[DFT-r2SCAN] MoCoGe (space group Pnma), at 2 GPa: calculated energy band gap = 0.0 eV
[DFT-PBEsol] AgCuIn2S4 (space group C2) (remark: doubtful: the gap is so narrow that the bands may be crossed or inverted): calculated energy band gap = 0.1 eV
[HISS] Sc₂HfZr₃Zn₆ (space group I4mm, tetragonal), +1% biaxial strain in the (001) plane: calculated energy band gap = 0.0 eV
[SCAN] In₂GaAlO₄ (space group I4̄, tetragonal): calculated energy band gap = 2.1 eV
[DFT-HSE06] Sr2Mn4GaSi3 (space group Amm2): calculated energy band gap = 0.0 eV
[DFT-HSE06] FeCoSi (space group Pnma, orthorhombic), -1.2% biaxial strain in the (010) plane: calculated energy band gap = 0.0 eV
[GW (G0W0@r²SCAN)] Ca₂TiSe₄ (space group Cmmm, orthorhombic): calculated energy band gap = 1.7 eV
[rev-vdW-DF2] GaB₃N₂As₂ (space group Pmm2, orthorhombic) (remark: doubtful: the gap is so narrow that the bands may be crossed or inverted): calculated energy band gap = 0.1 eV
[BLYP] Ir₃Si (space group I4/mcm, tetragonal): calculated energy band gap = 0.0 eV
[DD-r²SCANH] Al4PBiSb2 (space group I-42m): calculated energy band gap = 1.3 eV
[DFT-r2SCAN] SrCaW₂O₈ (space group I4̄, tetragonal): calculated energy band gap = 4.6 eV
[DD-RSH-CAM] PbBr₂ (lead dibromide) (space group Pnma, orthorhombic), on the lattice of PbCl2: calculated energy band gap = 4.2 eV
[rVV10] C₁₈H₄Cl₄As₄S₄ (space group P1̄, triclinic), +3% uniaxial strain along [001], other dimensions held: calculated energy band gap = 0.8 eV
[BEEF-vdW] SrPd₄O₈ (space group R3̄m, rhombohedral), +1.5% biaxial strain in the (0001) plane: calculated energy band gap = 0.0 eV
[AM05] La₃CuHfSe₇ (space group P6₃, hexagonal): calculated energy band gap = 1.8 eV
[r²SCAN+SOC] Ti₅Mo₄ (space group P3̄m1, trigonal), +2.4% biaxial strain in the (10-10) plane: calculated energy band gap = 0.0 eV
[DFT-r2SCAN] HfRhGa (space group Pnma, orthorhombic): calculated energy band gap = 0.0 eV
[DFT (LDA)] Cd₃Hg₅S₄Se₄ (space group P3m1, trigonal): calculated energy band gap = 0.0 eV
[HISS] SnHfMoS6 (space group P3m1), at 6 GPa: calculated energy band gap = 0.0 eV
[DFT-HSE06] La₃YAu₄Pb₄ (space group C2/m, monoclinic): calculated energy band gap = 0.0 eV
[AM05] TiCuB (space group R3m, rhombohedral): calculated energy band gap = 0.0 eV
[HSE03] MgZrPd₂ (space group P4/mmm, tetragonal): calculated energy band gap = 0.0 eV
[SG4] Sc₄HfNi₅ (space group P4/mmm, tetragonal): calculated energy band gap = 0.0 eV
[HSE06+D3] C6H14N4O4S2 (space group P-1), at 2 GPa: calculated energy band gap = 3.6 eV
[M08-HX] trirutile lithium hexafluorotitanate, at 9 GPa: calculated energy band gap = 10.9 eV
[DD-PBE0] SiO₂ (silicon dioxide) (space group P6₃22, hexagonal), -3% uniaxial strain along [1-100] (remark: doubtful: the cells may differ in a second way, such as a distortion that only some of them made, so their differences needn't come from the stated change): calculated energy band gap = 10.3 eV; vs lab value: unstrained SiO2 (phase not stated): band gap = 9.0 eV (300 K)
[MN15-L] ScHSSe (space group Cmc2₁, orthorhombic), +3% biaxial strain in the (010) plane: calculated energy band gap = 1.7 eV
[HSE12] ordered HgSe₀.₇₅S₀.₂₅ (space group P1̄, triclinic): calculated energy band gap = 2.2 eV
[DFT-HSE06] Pb2CdSSe2 (space group I4mm): calculated energy band gap = 0.5 eV
[GAM] Pt₂CuAl₄ (space group R3̄m, rhombohedral): calculated energy band gap = 0.0 eV
[TM] RuPtPdNi5 (space group P4/mmm): calculated energy band gap = 0.0 eV
[HSEsol] Na3TaSe4 (space group I-42m): calculated energy band gap = 3.1 eV